Computed values

transition-state theory on RPBE with r2SCAN+rVV10's prefactor predicts that a manganese adatom on silver (100) (remark: the same calculation in r2SCAN+rVV10 missed its lab check on barriers; the prefactor is assumed, and may be tenfold off) has an adatom-surface atom exchange rate per path at 25 °C of 7.8e+06 s⁻¹, an adatom-surface atom exchange rate per path at 100 °C of 1.1e+08 s⁻¹, an adatom-surface atom exchange rate per path at 250 °C of 2e+09 s⁻¹ and an adatom-surface atom exchange rate per path at 400 °C of 1.1e+10 s⁻¹.

r2SCAN on r2SCAN+rVV10 geometries gives a W atom (in Cl4W; bonded to 4 Cl, and to Si and Ni of the surface) of reacted WCl5 (split into Cl4W (on Ni and Si) and Cl (on Si)) on bare, unpassivated NiSi(010) (space group No. 62, Pnma setting, b shortest) (coverage 0.89 per nm²) (remark: the thin slab distorts; the surface is metastable, as it has a lower form; other products may be lower) a ground-state Bader charge of W of 1.37 e, a Bader charge of W with the core hole (hole charge included) of 0.92 e, a local spin magnetic moment on W in the ground state of 1.43 Bohr magnetons, a local spin moment of W in the presence of the core hole of 1.24 Bohr magnetons and a number of electrons gained by the adsorbate on core-hole formation from Bader analysis, which overestimates the charge transfer of 1.24.

PBEsol ΔSCF on r2SCAN+rVV10 geometries predicts that a C atom (bonded to O and Co; C-O 1.17 Å, C-Co 1.74 Å; one of 2 alike) of intact adsorbed dicobalt hexacarbonyl tert-butylacetylene on clean α-Al₂O₃(0001) (coverage 0.73 per nm²) (remark: its lab check passed, but had no case like this; a bond of the surface opens; less sure, as electrons probably drifted into a level that the hole pulls down) has an EB(C 1s) (adsorbate-free surface E_vac = 0, calibrated to one experimental line) of 293.19 eV.

r2SCAN+rVV10 gives a shorted capacitor of polar (Pca21) Hf0.5Zr0.5O2 (001) between Rh(111) electrodes (8 cation planes thick, ordered alloy, fcc Rh strained to fit the film, abrupt single-domain model, polarization counted from cubic fluorite) (remark: not checked against measurements; the electrode is strained by up to 5.4%) an out-of-plane electric field in the film (negative when opposite to the polarization) of 3.2 MV/cm.